First-principles data

When an O atom (bonded to 1 In, 1 Ga and 1 Zn at 1.84 to 2.10 Å) in amorphous oxide with a metal composition of In:Ga:Zn = 4:2:3 (defect-free, melt-quenched sample 4) is calculated with r2SCAN (remark: such values missed their lab check; a learned potential made the glass), the ¹⁷O quadrupolar coupling constant C_Q is 4.54 MHz and the quadrupole asymmetry parameter η is 0.31.
We ran HSE06 on r2SCAN geometries on an O atom (bonded to 2 In and 1 Ga at 1.94 to 2.03 Å) in amorphous indium-gallium oxide (1:1 In:Ga) (defect-free, melt-quenched sample 3) (remark: such values missed their lab check; a learned potential made the glass) and found that its ¹⁷O quadrupolar coupling constant C_Q is 5.88 MHz.
When an O atom (bonded to 1 Ga and 2 Zn; 3.79 Å from the defect) at interstitial H (charge +1; as a hydroxyl; nearest metals Zn at 2.4 Å, In at 2.5 Å, Zn at 2.8 Å, Zn at 2.9 Å and Ga at 3.2 Å) in amorphous InGaZnO4 of low density (4.75 g/cm³) is calculated with r2SCAN (remark: such values missed their lab check; a learned potential made the glass; includes a lasting rearrangement of the glass; the sign means little, as η is near 1), the ¹⁷O quadrupolar coupling constant C_Q is 3.87 MHz and the quadrupole asymmetry parameter η is 0.96.
When an O atom (bonded to 3 In and 1 Ga; 2.78 Å from the defect) at interstitial H (charge -1; as H on metal; nearest metals In at 1.8 Å, In at 1.9 Å, Ga at 2.7 Å, Ga at 3.2 Å and In at 3.4 Å) in amorphous In-Ga-Zn oxide (In:Ga:Zn = 2:2:1) is calculated with LAK on r2SCAN geometries (remark: such values missed their lab check; a learned potential made the glass; usually not the lowest form at this charge), the ¹⁷O quadrupolar coupling constant C_Q is 2.91 MHz.
We ran r2SCAN on an O atom (bonded to 1 In, 1 Ga and 2 Zn at 1.88 to 2.13 Å) in amorphous oxide with a metal composition of In:Ga:Zn = 2:3:1 (defect-free, melt-quenched sample 1) (remark: such values missed their lab check; a learned potential made the glass) and found that its ¹⁷O quadrupolar coupling constant C_Q is 2.82 MHz and its quadrupole asymmetry parameter η is 0.83.
We ran r2SCAN on an O atom (bonded to 3 In and 1 Zn at 2.01 to 2.20 Å) in amorphous In-Ga-Zn oxide (In:Ga:Zn = 2:1:2) (defect-free, quenched sample 3) (remark: such values missed their lab check; a learned potential made the glass; the sign means little, as η is near 1) and found that its ¹⁷O quadrupolar coupling constant C_Q is -1.44 MHz and its quadrupole asymmetry parameter η is 0.93.
When an O atom (bonded to 3 Ga; 3.24 Å from the defect) at an O vacancy holding one H (charge -1; as H on metal; the missing O was bonded to 3 Ga; nearest metals Ga at 1.5 Å, Ga at 1.7 Å, Ga at 2.1 Å, Ga at 3.2 Å and Ga at 3.4 Å) in amorphous gallium-zinc oxide (5:1 Ga:Zn) is calculated with LAK on r2SCAN geometries (remark: such values missed their lab check; a learned potential made the glass; metals trap two of the electrons, and in HSE06 such forms are almost never as stable as charge +1), the ¹⁷O quadrupolar coupling constant C_Q is 3.99 MHz.
We ran r2SCAN on an O atom (bonded to 4 In; 3.90 Å from the defect) at interstitial H (charge +1; as a hydroxyl; nearest metals In at 2.5 Å, In at 2.6 Å, In at 2.8 Å, In at 2.9 Å and In at 2.9 Å) in amorphous oxide with a metal composition of In:Ga:Zn = 10:1:1 (remark: such values missed their lab check; a learned potential made the glass; the structure isn't a minimum in HSE06; includes a lasting rearrangement of the glass) and found that its ¹⁷O quadrupolar coupling constant C_Q is 1.69 MHz and its quadrupole asymmetry parameter η is 0.39.
We ran HSE06 on r2SCAN geometries on an O atom (bonded to 2 In, 1 Ga and 1 Zn; 3.96 Å from the defect) at interstitial H (charge +1; as a hydroxyl; nearest metals Ga at 2.3 Å, Zn at 2.4 Å, Zn at 2.5 Å, Zn at 2.6 Å and In at 3.1 Å) in amorphous oxide with a metal composition of In:Ga:Zn = 1:1:2 (remark: such values missed their lab check; a learned potential made the glass) and found that its ¹⁷O quadrupolar coupling constant C_Q is 4.02 MHz.
When an O atom (bonded to 2 In, 1 Ga and 1 Zn; 3.12 Å from the defect) at interstitial H (charge +1; as a hydroxyl; nearest metals Ga at 2.4 Å, In at 2.6 Å, In at 2.7 Å, In at 2.8 Å and In at 3.1 Å) in amorphous oxide with a metal composition of In:Ga:Zn = 2:1:3 is calculated with r2SCAN (remark: such values missed their lab check; a learned potential made the glass), the ¹⁷O quadrupolar coupling constant C_Q is -3.01 MHz and the quadrupole asymmetry parameter η is 0.62.
When an O atom (bonded to 2 In and 2 Ga; 3.06 Å from the defect) at an O vacancy (charge +2; the missing O was bonded to 2 In and 2 Ga; nearest metals Ga at 2.0 Å, In at 2.4 Å, In at 3.0 Å, Ga at 3.1 Å and In at 3.3 Å) in amorphous indium-gallium oxide (1:5 In:Ga) is calculated with LAK on r2SCAN geometries (remark: such values missed their lab check; a learned potential made the glass; includes a lasting rearrangement of the glass), the ¹⁷O quadrupolar coupling constant C_Q is 2.20 MHz.
We ran LAK on r2SCAN geometries on an O atom (bonded to 1 In and 3 Zn; 2.98 Å from the defect) at an O vacancy (charge +2; the missing O was bonded to 2 In and 2 Zn; nearest metals In at 2.2 Å, Zn at 2.3 Å, Zn at 2.4 Å, In at 2.6 Å and Zn at 3.4 Å) in amorphous indium-zinc oxide (1:2 In:Zn) (remark: such values missed their lab check; a learned potential made the glass; includes a lasting rearrangement of the glass) and found that its ¹⁷O quadrupolar coupling constant C_Q is -3.50 MHz.
When an O atom (bonded to 1 In and 3 Zn; 3.09 Å from the defect) at interstitial H (charge -1; as H on metal; nearest metals Zn at 1.6 Å, Zn at 1.9 Å, In at 2.9 Å, Zn at 3.0 Å and Zn at 3.0 Å) in amorphous In-Zn oxide (In:Zn = 1:3) is calculated with r2SCAN (remark: such values missed their lab check; a learned potential made the glass; usually not the lowest form at this charge), the ¹⁷O quadrupolar coupling constant C_Q is 3.35 MHz and the quadrupole asymmetry parameter η is 0.76.
We ran r2SCAN on an O atom (of a hydroxyl; neighbours Zn at 2.05 Å (which has 4 O), Zn at 2.06 Å (5 O), In at 2.18 Å (6 O); H at 0.999 Å; 1.0 Å from the defect) at interstitial H (charge -1; as a hydroxyl; nearest metals Zn at 2.4 Å, Zn at 2.5 Å, Zn at 2.5 Å, Ga at 2.7 Å and In at 2.8 Å) in amorphous oxide with a metal composition of In:Ga:Zn = 5:1:6 (remark: such values missed their lab check; a learned potential made the glass; it may ionize in a larger cell; metals trap two of the electrons, and in HSE06 such forms are almost never as stable as charge +1; includes a lasting rearrangement of the glass) and found that its ¹⁷O quadrupolar coupling constant C_Q is 3.84 MHz and its quadrupole asymmetry parameter η is 0.69.
When an O atom (bonded to 1 In and 2 Ga at 1.80 to 2.12 Å) in amorphous oxide with a metal composition of In:Ga:Zn = 1:2:1 (defect-free, melt-quenched sample 2) is calculated with LAK on r2SCAN geometries (remark: such values missed their lab check; a learned potential made the glass), the ¹⁷O quadrupolar coupling constant C_Q is 3.97 MHz.
When an O atom (bonded to 1 In and 2 Ga at 1.89 to 2.18 Å) in amorphous oxide with a metal composition of In:Ga:Zn = 1:4:1 (defect-free, melt-quenched sample 1) is calculated with HSE06 on r2SCAN geometries (remark: such values missed their lab check; a learned potential made the glass), the ¹⁷O quadrupolar coupling constant C_Q is 3.94 MHz.
When an O atom (bonded to 1 In, 2 Ga and 1 Zn; 3.15 Å from the defect) at an O vacancy (charge 0; the missing O was bonded to 1 Ga and 3 Zn; nearest metals Zn at 1.4 Å, Zn at 1.6 Å, Zn at 2.0 Å, Ga at 2.5 Å and Zn at 2.9 Å) in amorphous oxide with a metal composition of In:Ga:Zn = 1:3:6 is calculated with LAK on r2SCAN geometries (remark: such values missed their lab check; a learned potential made the glass), the ¹⁷O quadrupolar coupling constant C_Q is 3.52 MHz.
When an O atom (bonded to 4 Zn; 2.83 Å from the defect) at an O vacancy holding two H (charge 0; as two H on metals; the missing O was bonded to 2 Ga and 1 Zn; nearest metals Zn at 1.9 Å, Ga at 1.9 Å, Ga at 2.1 Å, Ga at 3.0 Å and Ga at 3.1 Å) in amorphous oxide with a metal composition of In:Ga:Zn = 1:1:4 is calculated with HSE06 on r2SCAN geometries (remark: such values missed their lab check; a learned potential made the glass; includes a lasting rearrangement of the glass; the sign means little, as η is near 1), the ¹⁷O quadrupolar coupling constant C_Q is -1.19 MHz.
We ran LAK on r2SCAN geometries on an O atom (bonded to 1 In, 1 Ga and 2 Zn at 1.95 to 2.22 Å) in amorphous oxide with a metal composition of In:Ga:Zn = 3:1:2 (defect-free, melt-quenched sample 3) (remark: such values missed their lab check; a learned potential made the glass) and found that its ¹⁷O quadrupolar coupling constant C_Q is -2.42 MHz.
When an O atom (bonded to 2 In and 2 Ga at 1.83 to 2.24 Å) in amorphous In-Ga oxide (In:Ga = 1:2) (defect-free, quenched sample 2) is calculated with HSE06 on r2SCAN geometries (remark: such values missed their lab check; a learned potential made the glass), the ¹⁷O quadrupolar coupling constant C_Q is -2.58 MHz.
When an O atom (bonded to 3 In and 1 Zn; 3.88 Å from the defect) at an O vacancy (charge +2; the missing O was bonded to 4 In and 1 Zn; nearest metals Zn at 2.2 Å, In at 2.5 Å, In at 2.6 Å, In at 2.7 Å and In at 2.8 Å) in amorphous indium-zinc oxide (5:1 In:Zn) is calculated with HSE06 on r2SCAN geometries (remark: such values missed their lab check; a learned potential made the glass), the ¹⁷O quadrupolar coupling constant C_Q is -1.81 MHz.
When an O atom (bonded to 5 Zn; to 1 In and 3 Zn without the defect; 2.54 Å from the defect) at interstitial H (charge -1; as H on metal; nearest metals Zn at 1.7 Å, Zn at 1.9 Å, In at 2.5 Å, Zn at 2.6 Å and Zn at 2.7 Å) in amorphous indium-zinc oxide (1:5 In:Zn) is calculated with r2SCAN (remark: such values missed their lab check; a learned potential made the glass; usually not the lowest form at this charge; the sign means little, as η is near 1), the ¹⁷O quadrupolar coupling constant C_Q is -1.08 MHz and the quadrupole asymmetry parameter η is 0.98.
We ran r2SCAN on an O atom (bonded to 2 In and 1 Zn; 3.09 Å from the defect) at interstitial H (charge +1; as a hydroxyl; nearest metals In at 2.4 Å, In at 2.7 Å, In at 2.8 Å, In at 2.9 Å and In at 3.3 Å) in amorphous indium-zinc oxide (2:1 In:Zn) (remark: such values missed their lab check; a learned potential made the glass) and found that its ¹⁷O quadrupolar coupling constant C_Q is 5.25 MHz and its quadrupole asymmetry parameter η is 0.06.
We ran LAK on r2SCAN geometries on an O atom (bonded to 3 In and 1 Ga; 3.77 Å from the defect) at interstitial H (charge +1; as a hydroxyl; nearest metals Ga at 2.5 Å, In at 2.6 Å, In at 2.6 Å, Zn at 2.8 Å and In at 2.9 Å) in amorphous oxide with a metal composition of In:Ga:Zn = 2:1:1 (remark: such values missed their lab check; a learned potential made the glass) and found that its ¹⁷O quadrupolar coupling constant C_Q is 2.43 MHz.
When an O atom (bonded to 1 Ga and 2 Zn; 2.90 Å from the defect) (the higher in coupling of 2 such) at an O vacancy holding one H (charge -1; as H on metal; the missing O was bonded to 1 Ga and 2 Zn; nearest metals Zn at 1.8 Å, Zn at 2.1 Å, Zn at 2.7 Å, Zn at 2.7 Å and Ga at 2.9 Å) in amorphous gallium-zinc oxide (1:5 Ga:Zn) is calculated with LAK on r2SCAN geometries (remark: such values missed their lab check; a learned potential made the glass; metals trap two of the electrons, and in HSE06 such forms are almost never as stable as charge +1; the sign means little, as η is near 1), the ¹⁷O quadrupolar coupling constant C_Q is -4.25 MHz.
When an O atom (bonded to 2 Ga and 1 Zn; 3.08 Å from the defect) at an O vacancy holding two H (charge +2; as one H on metal and a hydroxyl; the missing O was bonded to 2 In and 1 Ga; nearest metals Ga at 1.9 Å, In at 2.1 Å, In at 2.2 Å, Ga at 3.2 Å and Ga at 3.2 Å) in amorphous oxide with a metal composition of In:Ga:Zn = 1:3:2 is calculated with r2SCAN (remark: such values missed their lab check; a learned potential made the glass), the ¹⁷O quadrupolar coupling constant C_Q is 5.79 MHz and the quadrupole asymmetry parameter η is 0.82.
We ran r2SCAN on an O atom (bonded to 4 In; to 3 In and 1 Zn without the defect; 2.50 Å from the defect) at interstitial H (charge -1; as H on metal; nearest metals Zn at 1.7 Å, In at 2.3 Å, In at 2.4 Å, In at 2.5 Å and In at 3.0 Å) in amorphous oxide with a metal composition of In:Ga:Zn = 4:1:1 (remark: such values missed their lab check; a learned potential made the glass; usually not the lowest form at this charge; includes a lasting rearrangement of the glass) and found that its ¹⁷O quadrupolar coupling constant C_Q is -1.56 MHz and its quadrupole asymmetry parameter η is 0.36.
When an O atom (bonded to 2 In and 2 Zn; 2.77 Å from the defect) at interstitial H (charge -1; as H on metal; nearest metals Zn at 1.7 Å, In at 1.9 Å, In at 3.0 Å, In at 3.3 Å and Ga at 3.4 Å) in amorphous oxide with a metal composition of In:Ga:Zn = 3:1:1 is calculated with HSE06 on r2SCAN geometries (remark: such values missed their lab check; a learned potential made the glass; usually not the lowest form at this charge; the sign means little, as η is near 1), the ¹⁷O quadrupolar coupling constant C_Q is 1.78 MHz.
We ran r2SCAN on an O atom (bonded to 4 In at 2.12 to 2.25 Å) in In₂O₃ with an amorphous structure (defect-free, melt-quenched sample 4) (remark: such values missed their lab check; a learned potential made the glass) and found that its ¹⁷O quadrupolar coupling constant C_Q is 2.05 MHz and its quadrupole asymmetry parameter η is 0.63.
When an O atom (of a hydroxyl; neighbours Ga at 1.90 Å (which has 3 O), In at 2.09 Å (6 O); H at 0.972 Å; 0.97 Å from the defect) at interstitial H (charge -1; as a hydroxyl; nearest metals Ga at 2.5 Å, In at 2.6 Å, In at 2.9 Å, Ga at 3.0 Å and In at 3.1 Å) in amorphous indium-gallium oxide (3:1 In:Ga) is calculated with r2SCAN (remark: such values missed their lab check; a learned potential made the glass; metals trap two of the electrons, and in HSE06 such forms are almost never as stable as charge +1; the sign means little, as η is near 1), the ¹⁷O quadrupolar coupling constant C_Q is 6.84 MHz and the quadrupole asymmetry parameter η is 0.89.